Calculated properties

| formula | symmetry | theory | result |
|---|---|---|---|
| RbLiSbCl6 | P312, trigonal | r²SCAN+rVV10 shifted to the HSE06 gap | long-wavelength refractive index 1.84; high-frequency dielectric constant ε∞ 3.39; refractive index at 589 nm 1.89; optical anisotropy Δn in the long-wavelength limit 0.016; birefringence Δn at 589 nm 0.076; direct absorption edge (α = 1 μm⁻¹) 1.01 eV |
| MgGeTeO6 | P-31c, trigonal | r²SCAN shifted to the HSE06 gap | direct absorption edge (α = 1 μm⁻¹) 4.93 eV; calculated offset of the absorption onset above the band gap 0.20 eV; direct absorption edge (α = 10 μm⁻¹) 5.81 eV; α at 589 nm (direct transitions only) 0.00 per μm; limiting efficiency of a 0.5-micrometre-thick solar cell based on the direct absorption spectrum 0.0 % |